Calculated properties

Zn<sub>8</sub>SO<sub>7</sub> (P3m1, No. 156) by DFT-PBEsol -> mean κ<sub>lat</sub> (T = 300 K) 18.61 W/mK, 300 K lattice thermal conductivity (LTC) transverse to the c axis 18.39 W/mK, phonon thermal conductivity along the c-axis at room temperature 19.03 W/mK, direction-averaged lattice contribution to the thermal conductivity at room temperature with every element isotopically pure 19.59 W/mK
GeSi<sub>3</sub> (P-6m2, No. 187) by PET-MAD-S 1.6 (machine-learned potential) -> mean κ<sub>lat</sub> (T = 300 K) 78.20 W/mK, 300 K lattice thermal conductivity (LTC) transverse to the c axis 90.13 W/mK, phonon thermal conductivity along the c-axis at room temperature 54.32 W/mK, direction-averaged lattice contribution to the thermal conductivity at room temperature with every element isotopically pure 90.02 W/mK [measured: Si0.75Ge0.25 (alloy, amorphous): thermal conductivity 0.76 W/(m K) (298 K, cross-plane, sputtered film), thermal conductivity 0.76 W/(m K) (298 K, sputtered film, out-of-plane)]
tetragonal LaVO<sub>4</sub> (I4<sub>1</sub>/amd, No. 141) by DFT-r2SCAN -> mean κ<sub>lat</sub> (T = 300 K) 8.061 W/mK, 300 K lattice thermal conductivity (LTC) transverse to the c axis 7.140 W/mK, phonon thermal conductivity along the c-axis at room temperature 9.903 W/mK, direction-averaged lattice contribution to the thermal conductivity at room temperature with every element isotopically pure 8.068 W/mK
zinc blende CdS (F-43m, No. 216) by DFT-PBEsol -> mean κ<sub>lat</sub> (T = 300 K) 15.98 W/mK, direction-averaged lattice contribution to the thermal conductivity at room temperature with every element isotopically pure 16.89 W/mK [measured: CdS (P63mc): thermal conductivity 0.2 W/(cm K) (300 K)]
Al<sub>4</sub>P<sub>3</sub>N (P-43m, No. 215) by DFT-r2SCAN -> mean κ<sub>lat</sub> (T = 300 K) 56.53 W/mK, direction-averaged lattice contribution to the thermal conductivity at room temperature with every element isotopically pure 56.53 W/mK
CaTe (P6<sub>3</sub>/mmc, No. 194) by DFT-r2SCAN -> mean κ<sub>lat</sub> (T = 300 K) 7.473 W/mK, 300 K lattice thermal conductivity (LTC) transverse to the c axis 4.798 W/mK, phonon thermal conductivity along the c-axis at room temperature 12.82 W/mK, direction-averaged lattice contribution to the thermal conductivity at room temperature with every element isotopically pure 7.675 W/mK
Y2Zn2AsSbO2 (P4mm) by DFT-PBEsol (remark: doubtful) -> mean κ<sub>lat</sub> (T = 300 K) 3.126 W/mK, phonon thermal conductivity along the c-axis at room temperature 1.913 W/mK, direction-averaged lattice contribution to the thermal conductivity at room temperature with every element isotopically pure 3.137 W/mK
MgBeO<sub>2</sub> (Pmc2<sub>1</sub>, No. 26) by DFT-PBEsol -> mean κ<sub>lat</sub> (T = 300 K) 23.78 W/mK, direction-averaged lattice contribution to the thermal conductivity at room temperature with every element isotopically pure 24.21 W/mK
tetragonal HfO<sub>2</sub> by DFT-r2SCAN -> mean κ<sub>lat</sub> (T = 300 K) 4.140 W/mK, 300 K lattice thermal conductivity (LTC) transverse to the c axis 4.374 W/mK, phonon thermal conductivity along the c-axis at room temperature 3.672 W/mK, direction-averaged lattice contribution to the thermal conductivity at room temperature with every element isotopically pure 4.144 W/mK [measured: HfO2 (phase not stated): thermal conductivity 1.73 W/(m K) (ceramic, density 9.0 g/cm3), thermal conductivity 1.7 W/(m K) (typical insulator ceramic), thermal conductivity 1.14 W/(m K) (298 to 698 K)]
MgHfN<sub>2</sub> (Pnma, No. 62) by PET-MAD-S 1.6 (machine-learned potential) -> mean κ<sub>lat</sub> (T = 300 K) 23.59 W/mK, direction-averaged lattice contribution to the thermal conductivity at room temperature with every element isotopically pure 23.96 W/mK
Mg<sub>3</sub>SSe<sub>2</sub> (Immm, No. 71) by PET-OMat-S (machine-learned potential) -> mean κ<sub>lat</sub> (T = 300 K) 5.005 W/mK, direction-averaged lattice contribution to the thermal conductivity at room temperature with every element isotopically pure 5.080 W/mK
BeTe (F-43m), -1% uniaxial strain along [001] by PET-MAD-S 1.6 (machine-learned potential) -> mean κ<sub>lat</sub> (T = 300 K) 75.99 W/mK, 300 K lattice thermal conductivity (LTC) transverse to the c axis 76.50 W/mK, phonon thermal conductivity along the c-axis at room temperature 74.95 W/mK, direction-averaged lattice contribution to the thermal conductivity at room temperature with every element isotopically pure 128.7 W/mK
wurtzite GaN (P6<sub>3</sub>mc, No. 186), [0001]–[1-100] shear strain: +1.5% by PET-OMAD-S (machine-learned potential) -> mean κ<sub>lat</sub> (T = 300 K) 206.3 W/mK, 300 K lattice thermal conductivity (LTC) transverse to the c axis 207.4 W/mK, phonon thermal conductivity along the c-axis at room temperature 204.2 W/mK, direction-averaged lattice contribution to the thermal conductivity at room temperature with every element isotopically pure 271.7 W/mK [measured: GaN (P63mc): thermal conductivity 2 W/(cm K) (single crystal, 1e+18 carriers per cm³, in the basal plane, 298 K, n-type, laser flash); unstrained GaN (P63mc): thermal conductivity 200 W/(m K) (along c); unstrained GaN (wurtzite, P63mc): thermal conductivity 2.3 W/(cm K)]
MgO (Fm-3m, No. 225) by DFT-r2SCAN -> mean κ<sub>lat</sub> (T = 300 K) 61.18 W/mK, direction-averaged lattice contribution to the thermal conductivity at room temperature with every element isotopically pure 70.26 W/mK [measured: thermal conductivity 42 W/(m K) (298 K)]
Be<sub>3</sub>CdS<sub>4</sub> (P-43m, No. 215) by PET-OMat-S (machine-learned potential) -> mean κ<sub>lat</sub> (T = 300 K) 14.93 W/mK, direction-averaged lattice contribution to the thermal conductivity at room temperature with every element isotopically pure 15.39 W/mK
MgZn<sub>3</sub>O<sub>4</sub> (Amm2, No. 38) by PET-OMat-S (machine-learned potential) -> mean κ<sub>lat</sub> (T = 300 K) 19.63 W/mK, direction-averaged lattice contribution to the thermal conductivity at room temperature with every element isotopically pure 20.61 W/mK
Al<sub>6</sub>PAs<sub>2</sub>Sb<sub>3</sub> (P3m1, No. 156), (0001) plane strained biaxially by +0.75% by PET-OMat-S (machine-learned potential) -> mean κ<sub>lat</sub> (T = 300 K) 18.57 W/mK, 300 K lattice thermal conductivity (LTC) transverse to the c axis 21.95 W/mK, phonon thermal conductivity along the c-axis at room temperature 11.80 W/mK, direction-averaged lattice contribution to the thermal conductivity at room temperature with every element isotopically pure 18.75 W/mK
Al<sub>2</sub>SbAs (P-4m2, No. 115) by DFT-PBEsol -> mean κ<sub>lat</sub> (T = 300 K) 37.43 W/mK, 300 K lattice thermal conductivity (LTC) transverse to the c axis 38.66 W/mK, phonon thermal conductivity along the c-axis at room temperature 34.98 W/mK, direction-averaged lattice contribution to the thermal conductivity at room temperature with every element isotopically pure 38.01 W/mK
Zn<sub>5</sub>SeTe<sub>4</sub> (Imm2, No. 44) by DFT-r2SCAN (remark: doubtful) -> mean κ<sub>lat</sub> (T = 300 K) 10.61 W/mK, direction-averaged lattice contribution to the thermal conductivity at room temperature with every element isotopically pure 10.95 W/mK
MgZnSe<sub>2</sub> (R3m, No. 160), P = 6 GPa by PET-OMat-S (machine-learned potential) -> mean κ<sub>lat</sub> (T = 300 K) 8.694 W/mK, 300 K lattice thermal conductivity (LTC) transverse to the c axis 9.169 W/mK, phonon thermal conductivity along the c-axis at room temperature 7.743 W/mK, direction-averaged lattice contribution to the thermal conductivity at room temperature with every element isotopically pure 9.010 W/mK
Mg2SeS (P4/mmm), 3 + 3 superlattice by PET-OMat-S (machine-learned potential) -> mean κ<sub>lat</sub> (T = 300 K) 5.145 W/mK, 300 K lattice thermal conductivity (LTC) transverse to the c axis 5.427 W/mK, phonon thermal conductivity along the c-axis at room temperature 4.579 W/mK, direction-averaged lattice contribution to the thermal conductivity at room temperature with every element isotopically pure 5.240 W/mK
wurtzite BeSe, [1-100]–[11-20] shear strain: +3% by PET-OMat-S (machine-learned potential) -> mean κ<sub>lat</sub> (T = 300 K) 80.14 W/mK, 300 K lattice thermal conductivity (LTC) transverse to the c axis 81.23 W/mK, phonon thermal conductivity along the c-axis at room temperature 77.96 W/mK, direction-averaged lattice contribution to the thermal conductivity at room temperature with every element isotopically pure 182.4 W/mK
ZnGaAlS<sub>4</sub> (I-4, No. 82) by PET-OMAD-S (machine-learned potential) -> mean κ<sub>lat</sub> (T = 300 K) 11.46 W/mK, 300 K lattice thermal conductivity (LTC) transverse to the c axis 10.70 W/mK, phonon thermal conductivity along the c-axis at room temperature 12.99 W/mK, direction-averaged lattice contribution to the thermal conductivity at room temperature with every element isotopically pure 11.76 W/mK
β-SrBr<sub>2</sub> (Fm-3m, No. 225) by DFT-PBEsol -> mean κ<sub>lat</sub> (T = 300 K) 1.576 W/mK, direction-averaged lattice contribution to the thermal conductivity at room temperature with every element isotopically pure 1.578 W/mK